[DFT-r2SCAN] La2SnSb in R-3m: surface energy γ of the lowest-energy face in its most stable termination = 0.50 J/m^2, WF of the most easily formed facet in its most stable termination = 2.75 eV
[DFT-r2SCAN] ScHfSb in P4/nmm: surface energy γ of the lowest-energy face in its most stable termination = 0.67 J/m^2, WF of the most easily formed facet in its most stable termination = 4.16 eV